Compound & Symmetry & System & Method & Result \\
\hline
Zr3NbTi4Si8 & Pmm2 & - & PBE & lattice parameter a 3.739 angstrom; lattice parameter b 7.641 angstrom; lattice constant c 9.010 angstrom; crystal density 5.050 g/cm3; mean NN distance 2.644 angstrom; distance from zirconium to the closest atom in its first coordination shell 2.716 angstrom \\
ordered MgS₀.₂₅Se₀.₂₅Te₀.₅ & P4̄2m & -0.5% biaxial strain parallel to (001) & LDA & energy relative to the unstrained structure 0.179 meV per atom; average in-plane stress (tensile positive) -0.195 GPa \\